- beta-Si3N4 (0001) surface bearing 6.0 NH2 and 6.0 NH per nm², etch step (*N)2(*NH)SiF + HF(g) → (*N)(*NH)SiF2 + *NH (HF breaking the Si-N back bond (to *N)), periodic surface cell, 1.50 nm² in area: r2SCAN+rVV10 (remark: not checked against measurements) ΔE_ads before reaction (negative if bound) -0.82 eV, reaction energy with the separated reactants as the zero of energy 0.01 eV, reaction energy from the separated reactants to the product, at the best site found -0.27 eV
- interstitial Tl in amorphous Al2O3, charge state +1, E_F at midgap, averaged over the lowest-energy site of each cell: r2SCAN+rVV10 on r2SCAN geometries (remark: not checked against measurements; a learned potential made the glass; the glass settled further in some cells) dissolution energy relative to bulk Tl 0.59 eV, solution energy referenced to the isolated Tl atom -1.77 eV
- ZrO2 (polar orthorhombic, No. 29) doped with Si and Ti on 3.12% and 3.12% of the cation sites respectively, stress-free, Zr30SiTiO64 SQS supercell, one configuration: HSE (remark: not checked against measurements; the polar phase is strongly distorted) B_H 189 GPa, modulus of rigidity (Hill average) 76 GPa
- hafnon (HfSiO4), P–Si complex (PSi–SiHf), charge +1, atom: Si with 5 O at 1.75 to 1.88 Å and 1 Si at 2.56 Å, part of the defect: r2SCAN ΔSCF (remark: such values missed their lab check; the frozen core may make Si's shifts 10 to 20% too large) Si 2p BE shift vs. pristine crystal 2.68 eV, initial-state component of the silicon 2p XPS chemical shift, referenced to the defect-free host 3.04 eV, core-hole screening component of the silicon 2p XPS chemical shift vs. the defect-free crystal -0.36 eV